DFT results

triclinic cupric selenate (CuSeO4) in P-1; r²SCAN; shear modulus G 16.1 GPa; Young's modulus E 41.3 GPa; Poisson's ratio 0.28; density ρ 4.14 g/cm3; modulus of hydrostatic compression 21.4 GPa; elastic anisotropy index Aᵁ 9.6
orthorhombic Ba2Pd2Cu intermetallic in Immm; r²SCAN; interband ε2 at 0.5 eV 24; interband ε2 at 0.75 eV 27; interband ε2 at 1 eV 21; interband ε2 at 1.25 eV 14; interband ε2 at 1.5 eV 16; interband ε2 at 2 eV 10
triclinic NaCuI3O9 in P-1; r²SCAN shifted to the HSE06 gap; refractive index n at 23° from [010] (λ = 589 nm) 1.87; 589 nm refractive index along an indicatrix axis inclined at 32° to a 1.94; n(589 nm) nearly ⊥ ab 1.97
monoclinic YGdC2I2 in Cm; r²SCAN+rVV10; magnetization M 0.0 μ_B/atom